Calculations on the (Sn_{Hf} + Ti_{Hf}) complex in monoclinic hafnium dioxide in No. 14 (charge +1, spin 1/2, about C1 symmetry, nucleus: O with 1 Ti at 2.06 Å, 1 Hf at 2.23 Å and 1 Sn at 2.27 Å, with the most spin) with r2SCAN on HSE06 geometries yield a nuclear quadrupole coupling constant of ¹⁷O of -11.0 MHz and a spin density integrated over the atom's Voronoi cell of 0.707 electrons.
Calculations on the (Mg_{Ti} + Mg_{Ti}) complex in rutile titania (charge -1, spin 1/2, about C1 symmetry, nucleus: O with 1 O at 1.32 Å, 2 Mg at 2.03 to 2.25 Å and 1 Ti at 2.56 Å, 1.32 Å from the atom with the most spin) with hybrid DFT (HSE06) (remark: this charge is never the stable one; the sign means little, as η is near 1) yield a nuclear quadrupole coupling constant of ¹⁷O of 16.0 MHz and an electric field gradient asymmetry parameter of 0.91.
With r2SCAN on HSE06 geometries, we obtain for the (N_{O} + Cu_{i}) complex in α-aluminium oxide in No. 167 (charge +1, spin 1/2, about C1 symmetry, nucleus: O with 4 Al at 1.92 to 2.09 Å and 1 Cu at 2.04 Å, 2.04 Å from the atom with the most spin, mean of 2 alike) a nuclear quadrupole coupling constant of ¹⁷O of 1.74 MHz and a spin density integrated over the atom's Voronoi cell of 0.032 electrons.
Calculations on Co on La's site in hexagonal La2O3 in P-3m1 (charge +2, spin 3, about Cs symmetry, nucleus: O with 5 La at 2.67 to 2.81 Å and 4 O at 2.96 to 2.98 Å, 3.35 Å from the atom with the most spin) with r2SCAN on HSE06 geometries (remark: a lower, rearranged state exists) yield a nuclear quadrupole coupling constant of ¹⁷O of -14.5 MHz and a spin density integrated over the atom's Voronoi cell of 0.821 electrons.
Calculations on Ir on Zr's site in monoclinic ZrO2 in P21/c (charge +3, spin 2, about C1 symmetry, nucleus: O with 1 Ir at 1.98 Å and 3 Zr at 2.21 to 2.46 Å, 1.98 Å from the atom with the most spin) with r2SCAN on HSE06 geometries yield a nuclear quadrupole coupling constant of ¹⁷O of -4.51 MHz and a spin density integrated over the atom's Voronoi cell of 0.151 electrons.
With r2SCAN on HSE06 geometries, we obtain for the (S_{O} + O_{i}) complex in low quartz (silicon dioxide) (charge -1, spin 1/2, about C1 symmetry, nucleus: O with 2 Si at 1.59 to 1.77 Å, part of the defect, 2.4 Å from the atom with the most spin) (remark: this charge is never the stable one; the sign means little, as η is near 1) a nuclear quadrupole coupling constant of ¹⁷O of 4.14 MHz.
Calculations on a Cu_{Ge} center in argutite (germanium oxide) (charge -2, spin 1/2, about C2h symmetry, nucleus: O with 2 Ge at 1.80 to 1.81 Å and 1 Cu at 2.00 Å, 2.0 Å from the atom with the most spin, mean of 2 alike) with PBEsol on HSE06 geometries (remark: the sign means little, as η is near 1) yield a nuclear quadrupole coupling constant of ¹⁷O of -6.57 MHz.
With r2SCAN on HSE06 geometries, we obtain for W on Hf's site next to a vacancy of O in HfZrO4 in Pc (polar orthorhombic phase, Hf and Zr in alternate (001) planes, charge -1, spin 1/2, on the O site with 1 Hf and 2 Zr at a mean 2.11 Å, about C1 symmetry, nucleus: O with 1 Hf at 2.06 Å, 1 W at 2.06 Å and 1 Zr at 2.26 Å, 2.06 Å from the atom with the most spin) (remark: this charge is never the stable one; the ground state is unsure; the sign means little, as η is near 1) a nuclear quadrupole coupling constant of ¹⁷O of -2.93 MHz.
With r2SCAN on HSE06 geometries, we obtain for the (Be_{Ga} + S_{O}) complex in monoclinic gallia (charge 0, spin 1/2, on the Ga site with 4 O at a mean 1.84 Å and the O site with 3 Ga at a mean 1.91 Å, about Cs symmetry, nucleus: O with 4 Ga at 1.87 to 2.09 Å, 2.99 Å from the atom with the most spin, mean of 2 alike) (remark: this charge is never the stable one) a nuclear quadrupole coupling constant of ¹⁷O of -2.51 MHz and a spin density integrated over the atom's Voronoi cell of 0.019 electrons.
Calculations on a Cl_{O} center in cubic yttrium(III) oxide in No. 206 (charge 0, spin 1/2, about C1 symmetry, nucleus: O with 4 Y at 2.21 to 2.28 Å, 4.18 Å from the atom with the most spin) with r2SCAN on HSE06 geometries yield a nuclear quadrupole coupling constant of ¹⁷O of -0.97 MHz and a spin density integrated over the atom's Voronoi cell of 0.066 electrons.
With r2SCAN on HSE06 geometries, we obtain for the (Al_{Si} + P_{Si}) complex in sinoite (disilicon dinitride oxide) (charge +1, spin 1/2, about C1 symmetry, nucleus: O with 2 Si at 1.62 Å, 2.68 Å from the atom with the most spin) a nuclear quadrupole coupling constant of ¹⁷O of -5.12 MHz and a spin density integrated over the atom's Voronoi cell of 0.029 electrons.